First-principles data

- rhombohedral ordered Al₀.₅InGa₀.₅O₃ [R3]: DFT-PBEsol shear modulus (VRH average) 86.65 GPa, polycrystalline Young's modulus (Hill) 223.8 GPa, elastic stiffness c11 348.1 GPa, elastic stiffness c12 157.2 GPa, elastic stiffness c13 99.19 GPa, elastic stiffness c33 243.9 GPa
- (100) tetragonal CaMnSn surface [P4/nmm], 11.1 Å thin film: DFT-PBEsol (remark: not the ground state) magnetic moment per atom 1.23 μB per atom
- HfSnWGeO8 [Imm2]: DFT-PBE (remark: doubtful: it includes the strain energy of another functional's geometry) mixing energy relative to HfSn₂GeO₈ and HfW₂GeO₈ in the Immm structure 19.93 meV per atom
- Nb2Mo2Se6TeS [P3m1]: SevenNet-l3i5 (machine-learned potential) (remark: doubtful: it includes the strain energy of another functional's geometry) E_f -0.68 eV per atom
- SnSi5 [P-3m1], neutral Si vacancy (site 5 of 5), 36-atom cell: DFT-PBEsol average outward displacement of the defect's nearest neighbors -0.571 angstrom, largest displacement of a host atom 1.986 angstrom
- olivine-type MgAl₂S₄: DFT-r2SCAN (remark: doubtful: it includes the strain energy of another functional's geometry) E_f -1.41 eV per atom
- orthorhombic NiCu₂ [Immm]: WC (remark: doubtful) density of electronic states g(E) within roughly 0.2 eV on either side of the Fermi level 0.570 states/eV per atom
- (110) orthorhombic CuSn₄ surface [Ccce], 11.1 Å thin film: DFT (LDA) density of electronic states g(E) within roughly 0.2 eV on either side of the Fermi level 0.456 states/eV per atom
- (0001) hexagonal Cu₃Sn surface [P6₃/mmc], 6.4 Å thin film: MS2 (remark: doubtful: it includes the strain energy of another functional's geometry) surface energy γ 1.27 J/m²
- trigonal Mg₂ZnO₃ [P3̄m1], neutral V_Zn, periodic cell with 48 atoms: DFT (LDA) (remark: doubtful: the moment doesn't fit the electron count, so bands are partly filled on this k-mesh) total spin magnetic moment of the cell 1.648 μB, largest atomic spin magnetic moment 0.192 μB
- orthorhombic ZrHf₂TaNbN₅ [Imm2]: DFT-PBE average bond length from Ta to its 6 closest atoms 2.233 angstrom
- C [Fd-3m]: MEAM (force field) polycrystalline longitudinal elastic wave velocity v_l 15.33 km/s, transverse elastic wave velocity in the polycrystal 9.064 km/s, Debye temperature from elastic constants 1681 K [observed: longitudinal speed of sound 18000 m/s (diamond, average value), transverse speed of sound 12.304 km/s (cubic, 0 K), Debye temperature 2230 K (diamond)]